Computed values

With LAK on r²SCAN geometries, we obtain for a Ga atom (bonded to 4 O at 1.81 to 1.95 Å) in InGaZnO4 quenched into the amorphous state at 3 K ps⁻¹ (quenched structure 3, no defects) (remark: such values missed their lab check; a learned potential made the glass) a nuclear quadrupole coupling constant C_Q of ⁷¹Ga of 17.2 MHz. Calculations on a Ga atom (bonded to 4 O at 1.86 to 1.90 Å) (the higher in coupling of 2 such) in amorphous In-Ga-Zn-O (In:Ga:Zn = 1:4:1) (quenched structure 1, no defects) with r2SCAN (remark: such values missed their lab check; a learned potential made the glass) yield a nuclear quadrupole coupling constant C_Q of ⁷¹Ga of 21.6 MHz and a quadrupolar asymmetry parameter ηQ of 0.53. Calculations on a Ga atom (bonded to 5 O; 3.51 Å from the defect) at an O vacancy holding one H (charge -1; as H on metal; the missing O was bonded to 1 In and 2 Ga; nearest metals In at 1.5 Å, Ga at 1.7 Å, Ga at 2.7 Å, Ga at 3.5 Å and In at 3.7 Å) in amorphous In-Ga-O with In:Ga = 1:1 with LAK on r²SCAN geometries (remark: such values missed their lab check; a learned potential made the glass; metals trap two of the electrons, and in HSE06 such forms are almost never as stable as charge +1; the sign means little, as η is near 1) yield a nuclear quadrupole coupling constant C_Q of ⁷¹Ga of -13.2 MHz. Calculations on a Ga atom (bonded to 4 O; 3.12 Å from the defect) at interstitial H (charge -1; as a hydroxyl; nearest metals Zn at 2.6 Å, In at 2.6 Å, In at 2.7 Å, Ga at 2.8 Å and Ga at 3.1 Å) in amorphous In-Ga-Zn-O (In:Ga:Zn = 4:2:3) with LAK on r²SCAN geometries (remark: such values missed their lab check; a learned potential made the glass; it may ionize in a larger cell; metals trap two of the electrons, and in HSE06 such forms are almost never as stable as charge +1; the sign means little, as η is near 1) yield a nuclear quadrupole coupling constant C_Q of ⁷¹Ga of -8.4 MHz. With LAK on r²SCAN geometries, we obtain for a Ga atom (bonded to 5 O; 3.81 Å from the defect) at an O vacancy holding two H (charge +2; as one H on metal and a hydroxyl; the missing O was bonded to 3 Ga; nearest metals Ga at 1.8 Å, Ga at 1.9 Å, Ga at 2.4 Å, Ga at 3.1 Å and Ga at 3.5 Å) in amorphous Ga2O3 (remark: such values missed their lab check; a learned potential made the glass) a nuclear quadrupole coupling constant C_Q of ⁷¹Ga of 15.4 MHz. With HSE06 on r²SCAN geometries, we obtain for a Ga atom (bonded to 4 O at 1.84 to 1.91 Å) in amorphous In-Ga-Zn oxide (In:Ga:Zn = 1:3:2) (defect-free, quenched sample 3) (remark: such values missed their lab check; a learned potential made the glass) a nuclear quadrupole coupling constant C_Q of ⁷¹Ga of 9.0 MHz. With r2SCAN, we obtain for a Ga atom (bonded to 5 O; 2.91 Å from the defect) at interstitial H (charge -1; as a hydroxyl; nearest metals Ga at 2.4 Å, Zn at 2.6 Å, Zn at 2.6 Å, In at 2.8 Å and Ga at 2.9 Å) in amorphous In-Ga-Zn-O (In:Ga:Zn = 2:2:1) (remark: such values missed their lab check; a learned potential made the glass; it may ionize in a larger cell; metals trap two of the electrons, and in HSE06 such forms are almost never as stable as charge +1) a nuclear quadrupole coupling constant C_Q of ⁷¹Ga of -9.8 MHz and a quadrupolar asymmetry parameter ηQ of 0.48. Calculations on a Ga atom (with a share of the trapped electrons; neighbours O at 1.92, 1.94 and 2.04 Å; nearest metal In at 2.76 Å; 1.43 Å from the defect) at an O vacancy holding one H (charge -1; as H on metal; the missing O was bonded to 3 In and 1 Ga; nearest metals Ga at 1.4 Å, In at 2.0 Å, In at 2.5 Å, In at 3.6 Å and Ga at 3.9 Å) in amorphous In-Ga-Zn oxide (In:Ga:Zn = 3:1:1) with HSE06 on r²SCAN geometries (remark: such values missed their lab check; a learned potential made the glass; metals trap two of the electrons, and in HSE06 such forms are almost never as stable as charge +1; the sign means little, as η is near 1) yield a nuclear quadrupole coupling constant C_Q of ⁷¹Ga of 24.5 MHz and a quadrupolar asymmetry parameter ηQ of 0.88.